First-principles data

We ran r²SCAN on HSE06 geometries on a complex of a substitutional Sc impurity at the Hf site and an O vacancy in ordered Hf$_{0.5}$Zr$_{0.5}$O$_{2}$ (Pc, monoclinic) (polar orthorhombic phase, Hf and Zr in alternate (001) planes, charge +2, spin 1/2, on the O site with 2 Hf and 1 Zr at a mean 2.11 Å, about C1 symmetry, nucleus: Sc with 6 O at 2.05 to 2.24 Å, part of the defect, 2.24 Å from the atom with the most spin) (remark: not checked against measurements; the sign means little, as η is near 1) and found that its eQV_zz/h at the ⁴⁵Sc nucleus is -32.1 MHz.